DFT-r2SCAN run on NaAlSi (P-6m2) finished: density = 1.808 g/cm3, nearest-neighbor distance averaged over all atoms = 2.733 angstrom, lattice parameter a = 4.168 angstrom, c-axis lattice parameter = 4.767 angstrom, ⟨d_NN⟩ (Na site, 18-fold coordination) = 3.647 angstrom
TASK run on gamma′-GaSe, -4.5% (0001) biaxial strain, out-of-plane dimension fixed finished: theoretical energy gap = 2.47 eV; vs experiment: unstrained GaSe (layered): band gap 2.05 eV (300 K, direct)